Within DFT-HSE06, HgAs2O6 in P-31m is found to have a calculated band gap of 2.60 eV.
The (131) face of manganese aluminum boride (Mn3Al2B2) in Cmmm was studied in DFT-r2SCAN, where its surface energy equals 1.95 J/m2.
Within DFT-r2SCAN, Ta3Fe8Ga in P3m1 is found to have a formation energy of -0.07 eV/atom.
Within DFT-r2SCAN, the (331) surface of Sc2Pd in Fd-3m is found to have a surface energy of 1.53 J/m2.
aluminum titanium oxide (AlTi2O5) in Cmcm was studied in PBEsol+DMFT at 600 K, where its magnetic ions' share of the states at the poorer edge of the gap by DMFT, taken as 0 if there is no gap or a wide band sets it equals 0.00 %.
a (01-15)-oriented Ti4C3O surface in R-3m was studied in DFT-r2SCAN, where its work function equals 3.70 eV.
Within DFT-HSE06, ordered K0.2Na0.8Cl in R-3m is found to have a calculated least direct gap of 6.54 eV.
Within DFT-r2SCAN, yttrium zirconium nitride (YZr4N4) in I4/m is found to have a formation energy of -1.74 eV/atom.
silver indium iodide (AgInI4) in I-4 was studied in DFT-HSE06, where its calculated band gap equals 2.82 eV.
Within r²SCAN+rVV10, the (131) surface of Sm4InSe2 in Cmcm is found to have a surface energy of 1.02 J/m2.
Within DFT-r2SCAN, the (101) face of calcium nickel arsenide (CaNi4As3) in P4/mmm (spin-paired calculation) (remark: perhaps lowered by a distortion) is found to have a surface energy of 0.75 J/m2.
Within r²SCAN+rVV10, the (100) face of cesium indium iodide (Cs4InI5) in P4 is found to have a surface energy of 0.23 J/m2.
copper aluminum sulfide (CuAl2S4) in Fd-3m was studied in DFT-r2SCAN, where its formation energy equals -0.96 eV/atom.
Within DFT-r2SCAN, Ca3AsP2 in P-62m is found to have a net magnetic moment of 0.00 μB/atom.
SrCa2Ti2O7 in I4/mmm was studied in DFT-r2SCAN, where its bulk modulus equals 165 GPa.
Within DFT-HSE06, Na2GaH5 in I41/amd is found to have a calculated least direct gap of 5.21 eV.